## monoclinic RuY3Si3 (space group No. 12)
r2SCAN results
magnetization M: 0.00 μB per atom

## tetragonal DyNbO4 (dysprosium niobate) (space group No. 88), Nb_i center
r2SCAN with HSE06 band edges results
0–0 transition energy for hole capture starting from charge state +3: 2.88 eV
Franck–Condon relaxation energy on hole trapping by the +3 charge state: 1.52 eV
emission maximum assuming radiative hole capture by a center of charge +3: 1.36 eV
full width at half maximum of the emission band at 300 K for hole capture at charge +3: 0.81 eV